DFT results

Tutton salt Tl₂Cu(SeO₄)₂·6H₂O, (0 1 0) slab, terminated by O over H, from the bulk band edges by HSE => E_vac − E_CBM 3.25 eV
α-lanthanum disulfide [P2₁/c, #14], (0 0 1) slab, terminated by LaS over S, from the bulk band edges by HSE => E_vac − E_CBM 3.36 eV
monoclinic Li₂BeSiO₄ (lithium beryllium silicate) [Pc, #7], (0 1 0) slab, terminated by O over LiBe, O and O, from the bulk band edges by HSE => E_vac − E_CBM -0.14 eV
vacancy-ordered double perovskite cesium hexaiodostannate(IV), (1 1 1) slab, terminated by CsI₃ over Sn, from the bulk band edges by r2SCAN+rVV10 => E_vac − E_CBM 5.55 eV
monoclinic Mg₂Te₃O₈ [C2/c, #15], (1 0 0) slab, terminated by O over Te, from the bulk band edges by HSE => E_vac − E_CBM 1.92 eV
monoclinic MgZn₂Se₃ [Cc, #9], (0 1 0) slab, terminated by Zn₂Se₂ over MgZnSe₂, from the bulk band edges by HSE => E_vac − E_CBM 3.80 eV
NaSm3SiS7 [P63], (10-10) surface, ending in S over S and Sm, from the bulk band edges by r²SCAN (remark: 4f levels left out) => E_vac − E_CBM 3.78 eV
triclinic Ca₂Fe₃O₈ [P1̄, #2], (0 1 1̄) slab, terminated by O over O and Ca, from the bulk band edges by HSE => E_vac − E_CBM 4.54 eV
monoclinic PrY₃S₆ [P2₁/m, #11], (0 0 1) slab, terminated by S over YS, from the bulk band edges by HSE (remark: 4f levels left out) => E_vac − E_CBM 3.68 eV
monoclinic Mg₃TeSe₂ [Cc, #9], (1 0 1) slab, terminated by Mg over MgTeSe₂, from the bulk band edges by r2SCAN+rVV10 => E_vac − E_CBM 3.28 eV
rhombohedral Sr₃CaRhO₆ [R3̄c, #167], (022̄1) slab, terminated by O over SrCaO (out of SrCaO₂) and O, from the bulk band edges by HSE => E_vac − E_CBM 2.68 eV
trigonal Zn₂TeSe [P3m1, #156], (112̄0) slab, terminated by Zn₂TeSe over Zn₂TeSe, from the bulk band edges by r2SCAN+rVV10 => E_vac − E_CBM 4.25 eV
BaZnMnF6 [P312], (10-10) surface, ending in half a plane of BaF2 over Mn, from the bulk band edges by HSE => E_vac − E_CBM 1.78 eV
triclinic Ge₇Si₂₅ [P1, #1], (0 0 1) slab, terminated by GeSi₃ over GeSi₃ and 4 Si, from the bulk band edges by HSE => E_vac − E_CBM 4.25 eV
monoclinic RbCrV₂O₇ [P2/c, #13], (1 0 0) slab, terminated by half a plane of Rb over O, from the bulk band edges by r2SCAN+U => E_vac − E_CBM 2.08 eV
SrSnSiS4 [P21/m], (011) surface, ending in SnS2 over SrS, from the bulk band edges by r²SCAN => E_vac − E_CBM 3.44 eV
Dy2O2(SO4) [C2/c], (20-1) surface, ending in 2 O over O, from the bulk band edges by HSE (remark: 4f levels left out) => E_vac − E_CBM 0.73 eV
orthorhombic Pr₃SbO₇ [Cmcm, #63], (1 1 0) slab, terminated by half a plane of O over O, from the bulk band edges by HSE (remark: 4f levels left out) => E_vac − E_CBM 2.02 eV
tetragonal Ti₃Pt₄Bi₂Sb₂ [I4̄2m, #121], (1 1 0) slab, terminated by TiPt₂Sb₂ over Pt, from the bulk band edges by r²SCAN => E_vac − E_CBM 3.95 eV
tetragonal CuInGa₄Se₈ [P4̄2m, #111], (1 0 3) slab, terminated by half a plane of CuIn over 2 Se, from the bulk band edges by r2SCAN+rVV10 => E_vac − E_CBM 4.53 eV
cubic rubidium cadmium trifluoride [Pm3̄m, #221], (1 0 0) slab, terminated by RbF over CdF₂, from the bulk band edges by r²SCAN => E_vac − E_CBM 2.13 eV
monoclinic BaSrCa₂Te₄ [P2/m, #10], (1 0 1̄) slab, terminated by Te over SrCa, from the bulk band edges by HSE => E_vac − E_CBM 2.73 eV
cubic antiperovskite Ca₃SnO, (1 0 0) slab, terminated by half a plane of Ca₂O over CaSn, from the bulk band edges by HSE (remark: The ionisation energy lies outside the usual range, so it may be wrong) => E_vac − E_CBM 1.25 eV
orthorhombic Zn₂AlO₂N [Cmc2₁, #36], (3 1 0) slab, terminated by ZnO over ZnAlON, from the bulk band edges by r²SCAN => E_vac − E_CBM 4.06 eV
cubic BaSrHfSnO₆ [F4̄3m, #216], (1 0 0) slab, terminated by BaSrO₂ over HfSnO₄, from the bulk band edges by HSE => E_vac − E_CBM -0.70 eV
Sr7Zr(BO3)6 [R-3], (11-20) surface, ending in O over half a plane of Sr and Sr, from the bulk band edges by HSE => E_vac − E_CBM -0.65 eV
rhombohedral CoHfF₆ [R3̄m, #166], (011̄2) slab, terminated by half a plane of F over CoHfF₄, from the bulk band edges by r2SCAN+U => E_vac − E_CBM 4.11 eV
orthorhombic Na₂LiGaAs₂ [Cmce, #64], (1 3 0) slab, terminated by Na over As, Na, LiGa, As, Na and As, from the bulk band edges by HSE => E_vac − E_CBM 1.85 eV
CuZrF6 [P-1], (100) surface, ending in half a plane of Cu over F, from the bulk band edges by r²SCAN => E_vac − E_CBM 6.85 eV
orthorhombic LaP₃O₉ (lanthanum metaphosphate) [C222₁, #20], (1 1 0) slab, terminated by LaO over 2 O, from the bulk band edges by r²SCAN => E_vac − E_CBM 1.35 eV
monoclinic KYW₂O₈ (KYW) [C2/c, #15], (0 0 1) slab, terminated by O over O and O, from the bulk band edges by r²SCAN => E_vac − E_CBM 3.70 eV
chalcopyrite InGaAs₂, (0 0 1) slab, terminated by half a plane of As over InGa, from the bulk band edges by r2SCAN+rVV10 => E_vac − E_CBM 4.63 eV